DFT results

[r2SCAN+U, at the ground state's structure] γ-Ca2SiO4: estimated E_CBM − E_5d for Eu²⁺ = 0.83 eV